Simulation summary

Within DFT-r2SCAN, Sc4NiRh (C2/c) is found to have a maximum ρλ over the transport axes of 41.1 ×10⁻¹⁶ Ω m².
NiLa3C4 (C2/m) was studied in DFT-r2SCAN, where its maximum ρλ over the transport axes equals 22.7 ×10⁻¹⁶ Ω m².
InPd3Mn2 (Cmmm) was studied in DFT-r2SCAN, where its maximum ρλ over the transport axes equals 41.8 ×10⁻¹⁶ Ω m².
MnLiH3 (Pmmn) was studied in DFT-r2SCAN, where its maximum ρλ over the transport axes equals 132 ×10⁻¹⁶ Ω m² and its transport spin polarisation equals 4 %.
Within DFT-r2SCAN, IrEu2CaO6 (P21/c) is found to have a maximum ρλ over the transport axes of 118 ×10⁻¹⁶ Ω m² and a transport spin polarisation of 100 %.
Within DFT-r2SCAN, NiZr3As2 (Pnma) is found to have a maximum ρλ over the transport axes of 59.1 ×10⁻¹⁶ Ω m².
Within DFT-r2SCAN, PtIrCa6 (P-31c) is found to have a maximum ρλ over the transport axes of 36.5 ×10⁻¹⁶ Ω m².
Sc3Pd2Al9 (Immm) was studied in DFT-r2SCAN, where its maximum ρλ over the transport axes equals 34.8 ×10⁻¹⁶ Ω m².
Within DFT-r2SCAN, Sc5Ru4Zn (P4/mmm) is found to have a maximum ρλ over the transport axes of 11.7 ×10⁻¹⁶ Ω m².
Within DFT-r2SCAN, Mg2Ir2Zn3 (C2/m) is found to have a maximum ρλ over the transport axes of 24.7 ×10⁻¹⁶ Ω m².
Within DFT-r2SCAN, Ni4HfSc2Si4 (Immm) is found to have a maximum ρλ over the transport axes of 27.9 ×10⁻¹⁶ Ω m².
Within DFT-r2SCAN, GaNb8 (Fmmm) is found to have a maximum ρλ over the transport axes of 15.3 ×10⁻¹⁶ Ω m².
AlGa2BaGe (Imm2) was studied in DFT-r2SCAN, where its maximum ρλ over the transport axes equals 57.4 ×10⁻¹⁶ Ω m².
V8C2N (C2/m) was studied in DFT-r2SCAN, where its maximum ρλ over the transport axes equals 17.5 ×10⁻¹⁶ Ω m².
In3Ca (I4/mmm) was studied in DFT-r2SCAN, where its maximum ρλ over the transport axes equals 12.1 ×10⁻¹⁶ Ω m².
Within DFT-r2SCAN, ZnPdPr (P-62m) is found to have a maximum ρλ over the transport axes of 21.7 ×10⁻¹⁶ Ω m².
Sc4PTe2Se (P2/m) was studied in DFT-r2SCAN, where its maximum ρλ over the transport axes equals 46.8 ×10⁻¹⁶ Ω m².
Within DFT-r2SCAN, CrDyB4 (Pbam) is found to have a maximum ρλ over the transport axes of 274 ×10⁻¹⁶ Ω m².
Fe6ZnGe (P-6m2) was studied in DFT-r2SCAN, where its maximum ρλ over the transport axes equals 16.0 ×10⁻¹⁶ Ω m² and its transport spin polarisation equals 71 %.
Within DFT-r2SCAN, GaPd14Rh (Amm2) is found to have a maximum ρλ over the transport axes of 17.4 ×10⁻¹⁶ Ω m² and a transport spin polarisation of 12 %.
Ni3Co3Ti2 (Pmmm) was studied in DFT-r2SCAN, where its maximum ρλ over the transport axes equals 23.4 ×10⁻¹⁶ Ω m² and its transport spin polarisation equals -14 %.
hexagonal Pd2Ge (P-62m) was studied in DFT-r2SCAN, where its maximum ρλ over the transport axes equals 19.8 ×10⁻¹⁶ Ω m².
Ru5Hf2SiB2 (P4/mbm) was studied in DFT-r2SCAN, where its maximum ρλ over the transport axes equals 35.3 ×10⁻¹⁶ Ω m².
Within DFT-r2SCAN, AlCuNb (Amm2) is found to have a maximum ρλ over the transport axes of 38.4 ×10⁻¹⁶ Ω m².
IrLaSr2Ba (P4/mmm) was studied in DFT-r2SCAN, where its maximum ρλ over the transport axes equals 36.7 ×10⁻¹⁶ Ω m².
Within DFT-r2SCAN, FeMn4Ge3 (P-31m) is found to have a maximum ρλ over the transport axes of 28.8 ×10⁻¹⁶ Ω m² and a transport spin polarisation of 45 %.
Within DFT-r2SCAN, Pd2SrP (Pnma) is found to have a maximum ρλ over the transport axes of 74.1 ×10⁻¹⁶ Ω m².
Within DFT-r2SCAN, Ga2Pt2ScCa (P-3m1) is found to have a maximum ρλ over the transport axes of 19.1 ×10⁻¹⁶ Ω m².
Within DFT-r2SCAN, Ga2Pt3Yb (P6/mmm) is found to have a maximum ρλ over the transport axes of 38.9 ×10⁻¹⁶ Ω m².
Rh8Ta (I4/mmm) was studied in DFT-r2SCAN, where its maximum ρλ over the transport axes equals 8.67 ×10⁻¹⁶ Ω m².
Sn4IrRuMg2 (Amm2) was studied in DFT-r2SCAN, where its maximum ρλ over the transport axes equals 36.3 ×10⁻¹⁶ Ω m².
Within DFT-r2SCAN, HfZrIn2 (P4/mmm) is found to have a maximum ρλ over the transport axes of 16.2 ×10⁻¹⁶ Ω m².